Calculated properties

1. A15 Nb$_3$Ir, Ir-site Ga, 1 in 8: WC density of states within about 0.4 eV of the Fermi energy 0.803 states/eV per atom
2. Ru$_2$B$_3$ (P6$_3$/mmc), B-site Se (6-fold site), 1 in 24: PBEsol density of states within about 0.4 eV of the Fermi energy 0.318 states/eV per atom